Simulation summary

Calculations on the aqueous conversion of [Ba(H3SiO4)(H2O)8]⁺ (capped square antiprismatic, singlet, ligand bound by 1 OH, protonated at O ×2 and coordinated O) to [Ba(H3SiO4)(H2O)7]⁺ (dodecahedral, singlet, ligand bound by 1 OH, protonated at O ×2 and coordinated O) (balanced by liquid water; ligand, in any protonation state: silicate) with ωB97M-V/SMD//B3LYP-D4 with no outer waters (remark: not checked against measurements) yield a standard Gibbs free energy change at 25 °C of 3.8 kJ mol⁻¹.
With LC-ωPBE-D3(BJ)/SMD//B3LYP-D4 with no outer waters, we obtain for the aqueous conversion of [Bi(C2H4NO2)2(H2O)3]⁺ (roughly pentagonal bipyramidal, singlet, ligand bound by 2 amine N and 2 carboxyl O) to [Bi(C2H4NO2)(C2H5NO2)(OH)(H2O)3]⁺ (pentagonal bipyramidal, singlet, ligand bound by 1 amine N and 2 carboxyl O, protonated at amine N) (balanced by liquid water; ligand, in any protonation state: glycinate) (remark: not checked against measurements) a standard Gibbs free energy change at 25 °C of 16.0 kJ mol⁻¹.
With PBE0-D3(BJ)/SMD//B3LYP-D4 with no outer waters, we obtain for the aqueous conversion of [WO2(C4H3O5)(OH)]²⁻ (distorted octahedral, singlet, ligand bound by 1 alcohol O and 2 carboxyl O) to [WO2(C4H3O5)(OH)(H2O)]²⁻ (octahedral, singlet, ligand bound by 1 alcohol O and 1 carboxyl O) (balanced by liquid water; ligand, in any protonation state: L-malate) (remark: not checked against measurements) a standard Gibbs free energy change at 25 °C of 18.7 kJ mol⁻¹.
Calculations on the aqueous conversion of [Zr(C2H4NO2)(OH)2(H2O)3]⁺ (pentagonal bipyramidal, singlet, ligand bound by 1 amine N and 1 carboxyl O) to [Zr(C2H5NO2)(OH)3(H2O)2]⁺ (octahedral, singlet, ligand bound by 1 carboxyl O, protonated at amine N) (balanced by liquid water; ligand, in any protonation state: glycinate) with PBE0-D3(BJ)/SMD//B3LYP-D4 with no outer waters (remark: not checked against measurements) yield a standard Gibbs free energy change at 25 °C of -3.2 kJ mol⁻¹.
With r2SCAN-D4/SMD//B3LYP-D4 with no outer waters, we obtain for the aqueous conversion of [Ge(C2H2O3)(OH)4]²⁻ (octahedral, singlet, ligand bound by 1 alcohol O and 1 carboxyl O) to [Ge(C2H2O3)(OH)4]²⁻ (trigonal bipyramidal, singlet, ligand bound by 1 alcohol O) (ligand, in any protonation state: glycolate) (remark: not checked against measurements) a standard Gibbs free energy change at 25 °C of 14.0 kJ mol⁻¹.
Calculations on the aqueous conversion of [Hg(C5H7O2)(H2O)3]⁺ (seesaw, singlet, ligand bound by 1 C) to [Hg(C5H7O2)(H2O)2]⁺ (T-shaped, singlet, ligand bound by 1 C) (balanced by liquid water; ligand, in any protonation state: acetylacetonate) with ωB97M-V/SMD//B3LYP-D4 with 12 explicit outer waters and a learned potential's vibrations (remark: not checked against measurements; unsure by about 10 kJ/mol) yield a standard Gibbs free energy change at 25 °C of 10.0 kJ mol⁻¹.
With LC-ωPBE-D3(BJ)/SMD//B3LYP-D4 with no outer waters, we obtain for the aqueous conversion of [Sn(NH3)(H2O)4]²⁺ (roughly square pyramidal, singlet) to [Sn(NH3)(H2O)3]²⁺ (seesaw, singlet) (any H2O consumed or released counted as liquid water) (remark: not checked against measurements) a standard Gibbs free energy change at 25 °C of -5.7 kJ mol⁻¹.
With ωB97M-V/SMD//B3LYP-D4 with no outer waters, we obtain for the aqueous conversion of [V(C2H5NO2)(OH)(H2O)4]²⁺ (octahedral, triplet, ligand bound by 1 carboxyl O, protonated at amine N) to [V(C2H5NO2)(OH)(H2O)3]²⁺ (octahedral, triplet, ligand bound by 2 carboxyl O, protonated at amine N) (balanced by liquid water; ligand, in any protonation state: glycinate) (remark: not checked against measurements) a standard Gibbs free energy change at 25 °C of 12.6 kJ mol⁻¹.